[PBEsol] ZnO in F-43m, +0.75% biaxial strain in the (001) plane: lowest optical phonon at the zone centre (negative if imaginary) = 376.5 cm⁻¹, mean lattice thermal conductivity at 300 K = 52.88 W/(m K), lattice thermal conductivity across the c axis at 300 K = 52.20 W/(m K), lattice thermal conductivity along the c axis at 300 K = 54.23 W/(m K), mean lattice thermal conductivity at 300 K with a single isotope of each element = 59.13 W/(m K); vs lab value: unstrained ZnO (P63mc): thermal conductivity = 54 W/(m K) (single crystal, along c, 300 K); unstrained ZnO (wurtzite, P63mc): thermal conductivity = 0.54 W/(cm K) (approximate value), thermal conductivity = 60 W/(m K) (in the basal plane)
[SevenNet-l3i5 (machine-learned potential)] D022 Al3Ti in I4/mmm, (001)-plane biaxial strain: +1.5%: lowest optical phonon at the zone centre (negative if imaginary) = 175.5 cm⁻¹